Calculated properties

Calculations on Ca2CoWO6 in No. 225 with PET-OMat-S (machine-learned potential) yield a bulk modulus K of 149 GPa.
With DFT-LDA, we obtain for LaMnSiN in No. 129 a bulk modulus K of 161 GPa.